First-principles data

[HSE] N interstitial near the SiO2/Si3N4 interface, 1.3 Å into the amorphous Si3N4 from interface 1, bonded to 1 N + 1 Si at charge +1, bonded to 1 N + 2 Si at charge -1 (remark: one site in one model; the glass itself may hold the carrier; this method missed its lab check): thermodynamic charge-state transition energy (+1/0) measured from the valence band top of amorphous Si3N4 = 0.70 eV, (+1/0) charge transition level below the CBM of amorphous Si3N4 = 3.74 eV, thermodynamic charge-state transition energy (+1/0) measured from the valence band top of amorphous SiO2 = 3.12 eV, (+1/0) charge transition level below the CBM of amorphous SiO2 = 4.35 eV